Crystal	Symmetry	Functional	Result
SbB2N3	P3m1, No. 156	rev-vdW-DF2	electronic DOS in a window of about ±0.4 eV centered on the Fermi energy 0.105 states/eV per atom
IrCoAl2	P4/mmm	DFT (r2SCAN)	electronic DOS in a window of about ±0.2 eV centered on the Fermi energy 0.214 states/eV per atom; mean Fermi velocity ⟨vF⟩ 6.485 10⁵ m/s; spin polarisation in the vicinity of the Fermi level 38.18 %; highest spin moment of any atom 0.645 μB